DFT results

With PBEsol, we obtain for Mo diffusion in bulk hcp Ru (remark: the same calculation in r2SCAN missed its lab check) an energy of substitutional Mo relative to the lowest-energy Mo configuration there of 0.00 eV and a relative energy of the substitutional Mo–vacancy pair on Ru sites, referenced to the most stable Mo state there of 3.04 eV.